{"formula": "reaction MoH2(EtCp)2* + H* → MoH2(EtCp)* + EtCpH* on Mo(110)", "case": "EtCpH: 1-ethylcyclopentadiene", "xc": "harmonic transition-state theory on RPBE//rev-vdW-DF2", "remark": "an adsorbate's ring lies on the surface, and has nearly left its metal; a much lower path may exist; only an estimate, as no saddle converged", "log10 of the forward rate constant in s⁻¹ (200 °C, per site at unit coverages)": -12.8, "log10 of the forward rate constant in s⁻¹ (300 °C, per site at unit coverages)": -8.2, "log10 of the forward rate constant in s⁻¹ (400 °C, per site at unit coverages)": -5.0}
{"formula": "splitting of chemisorbed CH3CHCH2 into adsorbed CH2CHCH2 and a hydrogen adatom on Al-terminated Ni2Al3(10-11)", "xc": "harmonic transition-state theory on RPBE//rev-vdW-DF2", "log10 of the forward rate constant in s⁻¹ (200 °C)": 2.1, "log10 of the forward rate constant in s⁻¹ (300 °C)": 4.0, "log10 of the forward rate constant in s⁻¹ (400 °C)": 5.3, "log10 of the backward rate constant in s⁻¹ (300 °C, per site at unit coverages)": 3.6, "log10 of the reaction probability per collision from the gas (300 °C)": -5.5}
{"formula": "SiHCl3* dissociation to SiHCl2* + Cl* over Cl-precovered (8.0 nm⁻²), Si-terminated tetragonal WSi2(112)", "case": "surface cell area 1.24 nm²", "xc": "harmonic transition-state theory on optB88-vdW//rev-vdW-DF2", "remark": "the same calculation in rev-vdW-DF2 missed its lab check on clean surfaces' barriers; the surface itself rearranges; the layer rearranges into a lower form than its reference; the layer has a lower arrangement that the search missed; counts from the reactant's rearranged layer; the top may be too high, as its layer is in a higher form than the reactant's; may include a further rebuilding of the surface", "log10 of the forward rate constant in s⁻¹ (200 °C)": -28.2, "log10 of the forward rate constant in s⁻¹ (300 °C)": -21.2, "log10 of the forward rate constant in s⁻¹ (400 °C)": -16.3}
{"formula": "reaction CuI* → Cu* + I* on Al-terminated θ-CuAl2(001) precovered with 19.2 H per nm²", "case": "surface cell area 1.46 nm²", "xc": "harmonic transition-state theory on optB88-vdW//rev-vdW-DF2", "remark": "the same calculation in rev-vdW-DF2 missed its lab check on clean surfaces' barriers; the layer rearranges into a higher form than its reference, and a lower one may exist; no saddle was found on the path", "log10 of the forward rate constant in s⁻¹ (200 °C)": 5.5, "log10 of the forward rate constant in s⁻¹ (300 °C)": 6.9, "log10 of the forward rate constant in s⁻¹ (400 °C)": 7.8, "log10 of the backward rate constant in s⁻¹ (300 °C, per site at unit coverages)": 7.4, "log10 of the reaction probability per collision from the gas (300 °C, if the layer doesn't block it)": 0.0}
{"formula": "reaction Ti(CH3)Cl3* + Si* → Ti(CH3)Cl2* + SiCl* on Si-terminated C54-TiSi2(111) precovered with 8.8 Si per nm²", "case": "surface cell area 1.36 nm²", "xc": "harmonic transition-state theory on r²SCAN+rVV10//rev-vdW-DF2", "remark": "the same calculation in rev-vdW-DF2 missed its lab check on clean surfaces' barriers; the barrier may be too low, as DFT didn't follow the whole path; DFT didn't follow the whole path; may be too fast, as any rise to the separated fragments isn't counted", "log10 of the forward rate constant in s⁻¹ (200 °C, per site at unit coverages)": 9.4, "log10 of the forward rate constant in s⁻¹ (300 °C, per site at unit coverages)": 10.0, "log10 of the forward rate constant in s⁻¹ (400 °C, per site at unit coverages)": 10.4}
{"formula": "decomposition of CH3C(CH2)N* into CH2C(CH2)N* and H* over Ni/Si-terminated NiSi(010) (lattice constants ordered b < a < c)", "xc": "harmonic transition-state theory on optB88-vdW//rev-vdW-DF2", "remark": "the same calculation in rev-vdW-DF2 missed its lab check on barriers", "log10 of the forward rate constant in s⁻¹ (200 °C)": 5.4, "log10 of the forward rate constant in s⁻¹ (300 °C)": 6.6, "log10 of the forward rate constant in s⁻¹ (400 °C)": 7.5, "log10 of the backward rate constant in s⁻¹ (300 °C, per site at unit coverages)": 5.6}
{"formula": "dissociation of adsorbed CHCHO into adsorbed CHCO and H on Ir(100)", "xc": "harmonic transition-state theory on rev-vdW-DF2", "remark": "this method missed its lab check on barriers; the saddle has no imaginary mode on a rigid slab; the saddle is mainly another motion than the bond's breaking", "log10 of the forward rate constant in s⁻¹ (200 °C)": 7.4, "log10 of the forward rate constant in s⁻¹ (300 °C)": 8.4, "log10 of the forward rate constant in s⁻¹ (400 °C)": 9.1, "log10 of the backward rate constant in s⁻¹ (300 °C, per site at unit coverages)": 4.4}
{"formula": "reaction Pt(CH3)(cod)* → Pt(CH3)* + cod* on Pt(111)", "case": "cod: 1,5-cyclooctadiene", "xc": "harmonic transition-state theory on optB88-vdW//rev-vdW-DF2", "remark": "the same calculation in rev-vdW-DF2 missed its lab check on barriers", "log10 of the forward rate constant in s⁻¹ (200 °C)": 6.6, "log10 of the forward rate constant in s⁻¹ (300 °C)": 7.9, "log10 of the forward rate constant in s⁻¹ (400 °C)": 8.7, "log10 of the backward rate constant in s⁻¹ (300 °C, per site at unit coverages)": 8.1}
{"formula": "the reaction Hf(CH3O)(MeCp)2(CH3)(NH3)* → Hf(CH3O)(MeCp)2(NH3)* + CH3* on Hf/N-terminated HfN(100)", "xc": "harmonic transition-state theory on r²SCAN+rVV10//rev-vdW-DF2", "remark": "the same calculation in rev-vdW-DF2 missed its lab check on barriers", "log10 of the forward rate constant in s⁻¹ (200 °C)": -0.9, "log10 of the forward rate constant in s⁻¹ (300 °C)": 1.5, "log10 of the forward rate constant in s⁻¹ (400 °C)": 3.2, "log10 of the backward rate constant in s⁻¹ (300 °C, per site at unit coverages)": 5.2}
{"formula": "CH4(ads) → CH3(ads) + H(ads) on Al/Cu-terminated η2-CuAl(001) in the b < c < a axis setting", "xc": "harmonic transition-state theory on RPBE//rev-vdW-DF2", "log10 of the forward rate constant in s⁻¹ (200 °C)": -5.4, "log10 of the forward rate constant in s⁻¹ (300 °C)": -2.7, "log10 of the forward rate constant in s⁻¹ (400 °C)": -0.8, "log10 of the backward rate constant in s⁻¹ (300 °C, per site at unit coverages)": -0.3, "log10 of the reaction probability per collision from the gas (300 °C)": -15.5}
{"formula": "Co(CO)3(NO)(ads) → Co(CO)3(ads) + NO(ads) on the Si-terminated (111) surface of CoSi2 at a CH3 precoverage of 5.4 nm⁻²", "case": "surface cell area 1.12 nm²", "xc": "harmonic transition-state theory on r²SCAN+rVV10//rev-vdW-DF2", "remark": "the same calculation in rev-vdW-DF2 missed its lab check on clean surfaces' barriers; the surface itself rearranges; may be too fast, as any rise to the separated fragments isn't counted", "log10 of the forward rate constant in s⁻¹ (200 °C)": 9.4, "log10 of the forward rate constant in s⁻¹ (300 °C)": 10.0, "log10 of the forward rate constant in s⁻¹ (400 °C)": 10.5}
{"formula": "H2* dissociation to 2 H* on Al3Ta(110) (Al-terminated, 10.0 C/nm² precoverage)", "case": "surface cell area 1.4 nm²", "xc": "harmonic transition-state theory on r²SCAN+rVV10//rev-vdW-DF2", "remark": "the same calculation in rev-vdW-DF2 missed its lab check on clean surfaces' barriers; the surface itself rearranges; the layer rearranges into a lower form than its reference; counts from the reactant's rearranged layer; may include a further rebuilding of the surface; a lower path may have been missed", "log10 of the forward rate constant in s⁻¹ (200 °C)": 6.7, "log10 of the forward rate constant in s⁻¹ (300 °C)": 7.2, "log10 of the forward rate constant in s⁻¹ (400 °C)": 7.5}
{"formula": "Al(N(CH3)2)(CH3)(ads) → Al(CH3)(ads) + N(CH3)2(ads) on D0₂₃ ZrAl3(110) (Al-terminated)", "xc": "harmonic transition-state theory on r²SCAN+rVV10//rev-vdW-DF2", "remark": "the same calculation in rev-vdW-DF2 missed its lab check on barriers", "log10 of the forward rate constant in s⁻¹ (200 °C)": 5.1, "log10 of the forward rate constant in s⁻¹ (300 °C)": 6.5, "log10 of the forward rate constant in s⁻¹ (400 °C)": 7.5, "log10 of the backward rate constant in s⁻¹ (300 °C, per site at unit coverages)": 5.0}
{"formula": "the reaction TaCp(NH)(CO)2* → TaCp(CO)2* + NH* on N-terminated ε-TaN(10-11)", "xc": "harmonic transition-state theory on RPBE//rev-vdW-DF2", "remark": "the barrier may be far too high, as the path may not begin at the reactant's lowest pose; only an estimate, as no saddle converged", "log10 of the forward rate constant in s⁻¹ (200 °C)": 5.6, "log10 of the forward rate constant in s⁻¹ (300 °C)": 6.9, "log10 of the forward rate constant in s⁻¹ (400 °C)": 7.9}
{"formula": "reaction H2* → 2 H* on Si-terminated tetragonal MoSi2(112) precovered with 8.1 Cl per nm²", "case": "surface cell area 1.24 nm²", "xc": "harmonic transition-state theory on optB88-vdW//rev-vdW-DF2", "remark": "the same calculation in rev-vdW-DF2 missed its lab check on clean surfaces' barriers; the surface itself rearranges; the layer rearranges into a lower form than its reference; the layer has a lower arrangement that the search missed; counts from the reactant's rearranged layer; may include a further rebuilding of the surface; DFT didn't follow the whole path", "log10 of the forward rate constant in s⁻¹ (200 °C)": 0.4, "log10 of the forward rate constant in s⁻¹ (300 °C)": 2.1, "log10 of the forward rate constant in s⁻¹ (400 °C)": 3.4}
{"formula": "BH3* → BH2* + H* on Rh(211) precovered with 10.3 B/nm²", "case": "surface cell area 1.07 nm²", "xc": "harmonic transition-state theory on RPBE//rev-vdW-DF2", "log10 of the forward rate constant in s⁻¹ (200 °C)": 11.2, "log10 of the forward rate constant in s⁻¹ (300 °C)": 11.7, "log10 of the forward rate constant in s⁻¹ (400 °C)": 12.0, "log10 of the backward rate constant in s⁻¹ (300 °C, per site at unit coverages)": 7.2, "log10 of the reaction probability per collision from the gas (300 °C)": 0.0}